Q: What does r2SCAN+rVV10 give for bis(cyclopentadienyl)dihydridomolybdenum adsorbed on a full inhibitor layer of acetic acid (bound by AcOH → C2H3O* + O* + ½ H2; 3.9 per nm²) on bare molybdenum(110) (1.54 nm² of surface per supercell)?
A: The d(H_ads–Mo_surf), shortest is 1.92 Å, the smallest separation between an Mo atom of the molecule and an O atom of an inhibitor is 2.10 Å, the h(Mo) of the precursor above the uppermost heavy atom of the unperturbed layer is -0.6 Å and the sum of the Bader net atomic charges over the adsorbed molecule is -0.06 e.